Q: What does PBEsol give for a neutral Pt vacancy in RhPtGe [F-43m] (24-atom cell, from the pure elements)?
A: The E_form is 1.69 eV.

Task: estimate the r2SCAN result for the point defect N_i^× in ordered Ba0.5Sr0.5 [P6_3/mmc] (36-atom cell, Ba-rich).
Answer: E_form -1.52 eV

Q: What does rVV10 give for the point defect Pt_i^× in Pt5PdSe12 [C2/m] (36-atom cell, from the pure elements)?
A: The E_form is 1.17 eV.

Q: What does SevenNet-0+D3(BJ) (machine-learned potential) give for the point defect H_i^× in RbBe2F5 [C2] (32-atom cell, from the pure elements)?
A: The E_form is 2.46 eV.

Task: estimate the HSE06 result for the point defect Co_Ni^× (site 1 of 3) in Co3Ni5 [P2/m] (32-atom cell, Ni-rich) (remark: doubtful: it includes the strain energy of another functional's geometry).
Answer: E_form -0.65 eV

Task: estimate the PBEsol result for the point defect V_F^× in FeZrF6 [Fm-3m] (32-atom cell, from the pure elements).
Answer: E_form 5.65 eV

Task: estimate the PBEsol result for the point defect Al_P^× (site 2 of 2) in Al3NP2 [P6_3mc] (48-atom cell, from the pure elements) (remark: doubtful).
Answer: E_form 3.46 eV

Task: estimate the PET-OMat-S (machine-learned potential) result for the point defect C_i^× in MnFe2Co2Ni7 [P-4m2] (48-atom cell, from the pure elements).
Answer: E_form 0.27 eV

Task: estimate the SevenNet-0 (machine-learned potential) result for the point defect V_Co^× in CoNiAs [P-62m] (27-atom cell, from the pure elements) (remark: doubtful: it relaxed to a cell whose proportions differ from the given one's by over 8%).
Answer: E_form -0.09 eV

Q: What does PBEsol give for the point defect V_Ge^× (9-fold site) in Ca5Ge3H [I4/mcm] (36-atom cell, from the pure elements) (remark: doubtful: it relaxed to a cell whose proportions differ from the given one's by over 8%)?
A: The E_form is 1.29 eV.

Task: estimate the PET-MAD-S 1.6 (machine-learned potential) result for a neutral B interstitial in LaIr3Zn2 [P6/mmm] (36-atom cell, from the pure elements).
Answer: E_form -0.17 eV

Q: What does PBEsol give for a neutral Mn vacancy in MnO [R-3m] (under -3.6% of biaxial strain in the (0001) plane, 28-atom cell, O-rich)?
A: The E_form is -3.13 eV.

Task: estimate the SOGGA result for a neutral Al vacancy (site 7 of 8) in TiW2MoAl12 [Pmm2] (32-atom cell, from the pure elements) (remark: doubtful: it includes the strain energy of another functional's geometry).
Answer: E_form 1.47 eV

Q: What does PET-OMat-S (machine-learned potential) give for the point defect H_i^× in Pd4GeSe8 [R-3m] (26-atom cell, from the pure elements)?
A: The E_form is 0.35 eV.

Q: What does N12 give for the point defect V_Ca^× (20-fold site) in Ca3Pt6B2Si [C2/m] (36-atom cell, from the pure elements) (remark: doubtful: it includes the strain energy of another functional's geometry)?
A: The E_form is 2.19 eV.

Q: What does PBEsol give for a neutral H interstitial in LaAl3Ge2 [P63/mmc] (48-atom cell, from the pure elements)?
A: The E_form is -0.10 eV.

Q: What does r2SCAN give for the point defect V_Zr^× in C15 ZrMo2 (24-atom cell, Zr-rich)?
A: The E_form is 5.75 eV.

Task: estimate the HSE06 result for a neutral Ni vacancy (site 1 of 4) in La3Ni8Sn [Cm] (36-atom cell, from the pure elements) (remark: doubtful: it includes the strain energy of another functional's geometry).
Answer: E_form -0.85 eV

Task: estimate the HSE06 result for the point defect V_In^× (site 6 of 6) in In3N2P [P3m1] (36-atom cell, from the pure elements) (remark: doubtful: it includes the strain energy of another functional's geometry).
Answer: E_form 5.57 eV

Task: estimate the BEEF-vdW result for the point defect V_B^× (site 2 of 2) in CaCr2B6 [Immm] (27-atom cell, from the pure elements) (remark: doubtful: it includes the strain energy of another functional's geometry).
Answer: E_form 2.70 eV

Task: estimate the LDA result for the point defect O_i^× in In2BNP2 [P3m1] (24-atom cell, from the pure elements) (remark: doubtful: it includes the strain energy of another functional's geometry).
Answer: E_form -3.09 eV

Q: What does MACE-MPA-0 (machine-learned potential) give for the point defect V_O^× (next to 1 Si) in Cd4GeSiO8 [P2/m] (28-atom cell, from the pure elements)?
A: The E_form is 3.50 eV.

Q: What does PET-MAD-S 1.6 (machine-learned potential) give for the point defect V_Sc^× in ScRh4Ga3 [R-3m] (32-atom cell, from the pure elements)?
A: The E_form is 2.91 eV.

Q: What does HSE06 give for a neutral H interstitial in In5Sn2 [C2/m] (28-atom cell, In-rich) (remark: doubtful: it includes the strain energy of another functional's geometry)?
A: The E_form is 0.98 eV.

Task: estimate the r2SCAN result for the point defect V_Si^× in CaZnSi [P6_3/mmc] (54-atom cell, from the pure elements).
Answer: E_form 2.47 eV

Q: What does SevenNet-l3i5 (machine-learned potential) give for the point defect N_i^× in In6NP5 [Pmm2] (24-atom cell, from the pure elements)?
A: The E_form is 1.32 eV.

Task: estimate the SCAN+rVV10 result for the point defect Cd_Ge^× in Ag2CdGeTe4 [I-4] (32-atom cell, from the pure elements) (remark: doubtful: it includes the strain energy of another functional's geometry).
Answer: E_form 0.06 eV

Q: What does PBEsol give for a neutral Ru interstitial in La2Ru2GeSi [P4mm] (24-atom cell, from the pure elements)?
A: The E_form is 1.23 eV.

Q: What does r2SCAN give for a neutral O vacancy (4-fold site) in BaSrAl4O8 [P-31m] (42-atom cell, from the pure elements)?
A: The E_form is 6.68 eV.

Q: What does PBEsol give for the point defect V_H^× in Cs4HF3 [Pm-3m] (32-atom cell, from the pure elements)?
A: The E_form is 0.97 eV.

Task: estimate the r2SCAN result for the point defect V_O^× (site 1 of 4) in Hf3WO8 [P2] (24-atom cell, from the pure elements).
Answer: E_form 5.57 eV

Task: estimate the r²SCAN+rVV10 result for the point defect C_i^× in Ni6In2C [Fm-3m] (36-atom cell, from the pure elements).
Answer: E_form 0.88 eV